| Formula | Space group | Method | Average nearest-neighbor distance around Cs (CN = 9) [angstrom] |
|---|---|---|---|
| triclinic CsK3H4O4 | P1, no. 1 | r²SCAN | 2.922 |